DFT (r2SCAN) run on a Si vacancy with added H near the interface of nitrided SiO2 on 4H-SiC(11-20), 2.2 Å into the 4H-SiC from interface 1 (remark: one site in one model; a nearby site is lower; a lower state of another sort isn't counted; not checked against measurements) finished: binding energy (positive if bound) relative to a free H atom (charge -3 before and after) = 4.40 eV, binding energy (positive if bound) relative to a free H atom (Fermi level at the CBM of 4H-SiC) = 4.40 eV
r2SCAN on HSE06 geometries run on θ-Al2O3 (C2/m), N on O's site next to a vacancy of Al, charge 0, spin 1, on the Al site with 4 O at a mean 1.77 Å and the O site with 3 Al at a mean 1.83 Å, about Cs symmetry, nucleus: Al with 4 O at 1.76 to 1.84 Å and 1 N at 2.30 Å, 2.3 Å from the atom with the most spin, mean of 2 alike finished: quadrupole coupling eQVzz/h of ²⁷Al = 6.34 MHz, net spin on the atom (in its Voronoi cell) = 0.011 electrons
DFT-PBEsol run on copper (Fm-3m), Au solute atom at the (111) surface, unreconstructed stepped (332) slab, type-B close-packed step edge with a triangular microfacet, terraces 11.7 Å across, 7.6 Å of step per Au atom (remark: the same calculation in r2SCAN+rVV10 missed its lab check; the binding is too near zero to tell its sign) finished: binding energy to the step (from its best terrace site to its best step site, positive if it gathers at steps) = 0.03 eV, change in the step energy per length (on moving the Au from the terrace to the step) = -4 meV/Å, log10 of the ratio of its best step site's occupancy to its best terrace site's (dilute Boltzmann estimate at 25 °C) = 0.6, log10 of the ratio of its best step site's occupancy to its best terrace site's (dilute Boltzmann estimate at 200 °C) = 0.4, log10 of the ratio of its best step site's occupancy to its best terrace site's (dilute Boltzmann estimate at 400 °C) = 0.2
B3LYP-D4/C-PCM run on second intermediate in the aqueous cleavage of the Si-O bond of Si(CH3)(OH)2-OSi(OH)3 (a cluster model of a low-k organosilicate) by H2F3⁻, 3 further explicit waters, etchant at 1 mol/L, associative path; at this point: adduct finished: Si-O distance (bond to the leaving group) = 1.974 Å, Si-F distance (new bond) = 1.711 Å, angle between the new bond and the bond to the leaving group = 173 degrees
ωB97M-V/C-PCM//B3LYP-D4 run on aqueous F⁻-assisted H2O2 oxidation of the Si-H bond of SiH2(GeH3)-H, a cluster model for SiGe, 3 extra explicit H2O, preassociated etchant at 1 mol/L, multistep oxidation (remark: this method missed its lab check) finished: Gibbs energy barrier at 25 °C (largest rise from the reactants or any minimum reached first) = 122.4 kJ/mol, log10 of the Eyring rate per bond in s⁻¹ (25 °C, 1 mol/L of preassociated etchant) = -8.6
r2SCAN+rVV10 run on w-ZnO:Cd with Cd at 8.33% of cation sites, (0001) film, εxx = εyy = -2%, single SQS cell (Zn44Cd4O48), lowest unconstrained switching pathway found, 48 f.u. switched (remark: not checked against measurements) finished: switching barrier = 73.2 meV per formula unit
HSE06 on r2SCAN+rVV10 geometries run on carbon-doped polar orthorhombic Hf0.5Zr0.5O2 (space group Pca2_1), C on 1.56% of anion sites, compensating V_O on 1.56% of O sites, fully relaxed, one Hf16Zr16CO62 SQS, lowest unconstrained polarization switching pathway found for 32 f.u. finished: computed band gap (at the transition state) = 4.04 eV
HISS + one-dimensional multiphonon theory with HSE06 coupling run on beta-gallium oxide, sodium substitutional on gallium, gallium site having 6 oxygen neighbours, mean distance 2.00 Å, excess of spin-up over spin-down worth 1 μB at charge -1 and 0 μB at charge -2 (remark: the host also self-traps holes; from an extrapolated curve; near or past the s-wave limit, so it only shows fast capture; such values missed their lab check badly, and real capture can be far faster) finished: direct multiphonon capture cross-section at 300 K (hole capture at charge -2) = 3.8e-14 cm²
DFT (r2SCAN) run on zirconium carbide (Fm-3m), B bound to the C vacancy, boron with 6 Zr in its first coordination shell (remark: rough, from a coarse k-mesh) finished: relaxation volume = 2.7 Å³
r2SCAN on r2SCAN+rVV10 geometries run on TiN(111) with a complete O monolayer at the would-be N positions and 1/3 ML of H bound to O, surface O atom (bonded to 3 Ti; accepting an H bond from N; 0.1 Å below the adsorbate-free surface's top heavy atom; one of 3 alike) beside reacted Hf(NEtMe)4 (turned into C12H35HfN4 (with H3 from the slab, on O)), surface coverage 0.62 nm⁻² (remark: an idealized termination; other products may be lower; the hole is probably overscreened in this small cell) finished: Bader charge of O (with the core hole, counting its charge) = -0.82 e
r2SCAN+rVV10 on rev-vdW-DF2 geometries run on bare (111)-oriented rhodium surface, ordered monolayer of the thiol C7H8S (R-SH → RS* + ½ H2, R = benzyl), 4.02 molecules/nm², 2 per cell (remark: not checked against measurements) finished: reaction energy per molecule (from the uncoated surface and the gas, negative if favourable) = -2.60 eV, work function of the uncoated surface = 5.25 eV
hybrid DFT (HSE06) run on 4H-silicon carbide, phosphorus substitutional on silicon next to an interstitial nitrogen atom, energetically preferred configuration in each charge state (remark: not checked against measurements) finished: lowest principal value of the elastic dipole (positive if it expands the crystal) (charge 0) = -1.9 eV, middle principal value of the elastic dipole (positive if it expands the crystal) (charge 0) = 2.9 eV, highest principal value of the elastic dipole (positive if it expands the crystal) (charge 0) = 33.7 eV
DFT (r2SCAN) run on an extra Ar atom in amorphous WSi2, mean over cells (remark: not checked against measurements; a cell of the glass isn't fully settled; the settled glass's own saddles weren't calculated, which makes the barrier unsure; the chain of hops may not join up in DFT; a learned potential made the glass) finished: zero-point correction to the activation energy of permeation (from Ar gas) = 0.03 eV
hybrid DFT (HSE06) run on BiSbTe3 (P2/m), titanium substitutional on antimony, ordered structure, atoms exchanged with the bulk elements (remark: an unsure finite-size correction; a hybrid suits this metal reservoir poorly; not checked against measurements) finished: formation energy with Fermi level in mid gap = -1.78 eV, most stable charge with Fermi level in mid gap = 0.00 e, formation energy with Fermi level at valence band top (charge +1) = -1.85 eV, formation energy with Fermi level at valence band top (charge 0) = -1.78 eV
DD-RSH-CAM run on luzonite Ga3AlAs4, lithium substitutional on aluminum, ordered phase of the alloy (remark: a further charge may be stable) finished: highest stable charge = 0.00 e, lowest stable charge = -2 e
rev-vdW-DF2 run on α-cristobalite SiO2(101) slab bearing 4.9 single silanols (≡Si-OH) per square nanometer of surface, band of the bend of OH bonded to Si (the lower in wavenumber of 2 such; one mode per cell) at the reacting site after the step O-HfCl3* + iPrOH → O-HfCl2(OiPr)* + HCl (earlier: HfCl4 binds at O-H and loses Cl as HCl), 1.6 nm² per periodic cell (remark: such values missed their lab check in r2SCAN+rVV10; the product may have lower forms) finished: harmonic wavenumber = 861 cm-1